- Ge₃P₄ (P4̄3m), temperature: 800, grain: 20: HSE06 hybrid DFT lattice thermal conductivity along the most conductive direction at 800 K from the Boltzmann transport equation with HSE06 8.58 W/(m·K), mean phonon thermal conductivity κ_ph at 800 K for isotopically pure material (Boltzmann transport, HSE06) 9.07 W/(m·K), relative contribution of four-phonon processes to the scattering of heat-carrying modes at 800 K, from the Boltzmann transport equation with HSE06 17.6 %, κ-weighted median phonon MFP (HSE06, BTE, 800 K) 31.3 nm, κ_L along a at 800 K (HSE06, BTE) 8.58 W/(m·K), lattice thermal conductivity along the b axis at 800 K from the Boltzmann transport equation with HSE06 8.58 W/(m·K)